DFT results

With BEEF-vdW on rev-vdW-DF2 geometries, we obtain for an ordered monolayer of the thiol C12H26S (R-SH → RS* + ½ H2, R = dodecyl) on bare W(110) (remark: this kind of calculation missed its lab check) a SAM packing density with the lowest energy per adsorbate (3.54 vs 4.04 vs 4.72) of 3.54 molecules/nm².
Calculations on an ordered monolayer of the phosphonic acid C18H39O3P (R-PO(OH)2 → RPO3* + H2, R = octadecyl) on pristine Cu(111) with optB88-vdW on rev-vdW-DF2 geometries (remark: this kind of calculation missed its lab check; at one density or more, includes a rearrangement of the surface) yield a SAM packing density with the lowest energy per adsorbate (3.64 vs 4.55 vs 5.21) of 4.55 molecules/nm².
Calculations on an ordered monolayer of the alkyne C6H10 (R-C≡CH → RCC* + ½ H2, R = butyl) on pristine Co(0001) with rev-vdW-DF2 (remark: this kind of calculation missed its lab check) yield a SAM packing density with the lowest energy per adsorbate (3.81 vs 4.76 vs 5.44) of 4.76 molecules/nm².
Calculations on an ordered monolayer of the phosphonic acid C4H11O3P (R-PO(OH)2 → RPO3H* + H*, R = butyl, H* on a surface anion) on bare (111)-oriented Cu2O surface with optB88-vdW on rev-vdW-DF2 geometries (remark: this kind of calculation missed its lab check; a non-stoichiometric surface may be more stable; at one density or more, not every molecule is bonded to the surface; at one density or more, protons moved, so the layer isn't quite the equation's product; at one density or more, includes a rearrangement of the surface) yield an energetically most favourable coverage on a per-molecule basis, of 3.23 and 4.84 of 3.23 molecules/nm².
With optB88-vdW on rev-vdW-DF2 geometries, we obtain for an ordered monolayer of the phosphonic acid C11H25O3P (R-PO(OH)2 → RPO3H* + H*, R = undecyl, H* on a surface anion) on clean monoclinic ZrO2(-111) (remark: this kind of calculation missed its lab check; at one density or more, a proton has passed between the heads, so the equation gives their average form; at one density or more, protons moved, so the layer isn't quite the equation's product) an energetically most favourable coverage on a per-molecule basis, of 2.25 and 4.51 of 2.25 molecules/nm².
Calculations on an ordered monolayer of the aminosilane C22H49NSi (O-H* + R-SiMe2(NMe2) → O-SiMe2R* + HNMe2, R = octadecyl) on hydroxylated α-Al2O3(0001), with 15.3 bridging OH per nm² with optB88-vdW on rev-vdW-DF2 geometries (remark: this kind of calculation missed its lab check) yield a SAM packing density with the lowest energy per adsorbate (2.04 vs 2.56 vs 3.41) of 2.56 molecules/nm².
Calculations on an ordered monolayer of the thiol C8H18S (R-SH → RS* + H*, R = octyl, H* on a surface anion) on clean monoclinic WO3(001) with BEEF-vdW on rev-vdW-DF2 geometries (remark: this kind of calculation missed its lab check; at one density or more, protons moved, so the layer isn't quite the equation's product) yield an energetically most favourable coverage on a per-molecule basis, of 1.84 and 3.69 of 3.69 molecules/nm².
Calculations on an ordered monolayer of the phosphonic acid C7H9O3P (R-PO(OH)2 → RPO3H* + H*, R = benzyl, H* on a surface anion) on bare wurtzite ZnO(10-10) with r2SCAN+rVV10 on rev-vdW-DF2 geometries (remark: this kind of calculation missed its lab check; at one density or more, protons moved, so the layer isn't quite the equation's product) yield a SAM packing density with the lowest energy per adsorbate (2.39 vs 2.98 vs 3.98) of 2.39 molecules/nm².
With optB88-vdW on rev-vdW-DF2 geometries, we obtain for an ordered monolayer of the phosphonic acid C4H11O3P (R-PO(OH)2 → RPO3H* + ½ H2, R = butyl) on bare Mo(110) (remark: this kind of calculation missed its lab check) a SAM packing density with the lowest energy per adsorbate (3.58 vs 4.09 vs 4.77) of 4.77 molecules/nm².
With r2SCAN+rVV10 on rev-vdW-DF2 geometries, we obtain for an ordered monolayer of the carboxylic acid C3H6O2 (R-COOH → RCOO* + H*, R = ethyl, H* on a surface anion) on bare (101)-oriented anatase TiO2 substrate (remark: this kind of calculation missed its lab check; at one density or more, protons moved, so the layer isn't quite the equation's product) a SAM packing density with the lowest energy per adsorbate (2.58 vs 3.45 vs 5.17) of 2.58 molecules/nm².
With optB88-vdW on rev-vdW-DF2 geometries, we obtain for an ordered monolayer of the silanetriol C2H8O3Si (O-H* + R-Si(OH)3 → O-Si(OH)2R* + H2O, R = ethyl) on (0001) face of beta-Si3N4 covered with 6.0 OH and 6.0 NH per nm² (remark: this kind of calculation missed its lab check; the silanes aren't cross-linked) an energetically most favourable coverage on a per-molecule basis, of 2 and 4 of 2.00 molecules/nm².
Calculations on an ordered monolayer of the thiol C11H24S (R-SH → RS* + ½ H2, R = undecyl) on pristine Ru(0001) with BEEF-vdW on rev-vdW-DF2 geometries (remark: this kind of calculation missed its lab check) yield a SAM packing density with the lowest energy per adsorbate (3.97 vs 4.54 vs 5.29) of 5.29 molecules/nm².
Calculations on an ordered monolayer of the phosphonic acid C10H6F17O3P (R-PO(OH)2 → RPO3H* + ½ H2, R = 1H,1H,2H,2H-perfluorodecyl) on bare Ag(111) with r2SCAN+rVV10 on rev-vdW-DF2 geometries (remark: this kind of calculation missed its lab check) yield a SAM packing density with the lowest energy per adsorbate (2.32 vs 2.78 vs 3.47) of 3.47 molecules/nm².
Calculations on an ordered monolayer of the phosphonic acid C11H25O4P (R-PO(OH)2 → RPO3H* + H*, R = 11-hydroxyundecyl, H* on a surface anion) on clean monoclinic HfO2(-111) with optB88-vdW on rev-vdW-DF2 geometries (remark: this kind of calculation missed its lab check; at one density or more, a proton has passed between the heads, so the equation gives their average form; at one density or more, protons moved, so the layer isn't quite the equation's product) yield an energetically most favourable coverage on a per-molecule basis, of 2.29 and 4.58 of 2.29 molecules/nm².
With r2SCAN+rVV10 on rev-vdW-DF2 geometries, we obtain for an ordered monolayer of the amine C8H19N (R-NH2 → RNH2*, R = octyl) on bare (100)-oriented TiN surface (remark: this kind of calculation missed its lab check) a SAM packing density with the lowest energy per adsorbate (3.2 vs 3.74 vs 4.48) of 3.20 molecules/nm².
Calculations on an ordered monolayer of the silanetriol C12H28O3Si (O-H* + R-Si(OH)3 → O-Si(OH)2R* + H2O, R = dodecyl) on 4H-SiC(0001), with one OH on each top Si atom with r2SCAN+rVV10 on rev-vdW-DF2 geometries (remark: this kind of calculation missed its lab check; on the hexagonally stacked one of this polytype's two terraces; the silanes aren't cross-linked) yield a SAM packing density with the lowest energy per adsorbate (3.49 vs 4.07 vs 4.88) of 4.07 molecules/nm².
With optB88-vdW on rev-vdW-DF2 geometries, we obtain for an ordered monolayer of the thiol C2H6S (R-SH → RS* + ½ H2, R = ethyl) on pristine Au(111) (remark: this kind of calculation missed its lab check; without the metal adatoms that real thiolates bind; without the herringbone reconstruction) a SAM packing density with the lowest energy per adsorbate (3.92 vs 4.58 vs 5.49) of 4.58 molecules/nm².
With BEEF-vdW on rev-vdW-DF2 geometries, we obtain for an ordered monolayer of the phosphonic acid C8H19O3P (R-PO(OH)2 → RPO3H* + ½ H2, R = octyl) on bare Ta(110) (remark: this kind of calculation missed its lab check) a SAM packing density with the lowest energy per adsorbate (3.72 vs 4.35 vs 5.21) of 4.35 molecules/nm².